Calculated properties

formula, space group, functional, remark, energy of mixing from Si2GeO6 and GeC2O6 in the C222 structure [meV/atom]
SiGeCO₆, P2, DFT (PBEsol), doubtful: it includes the strain energy of another functional's geometry, -25.99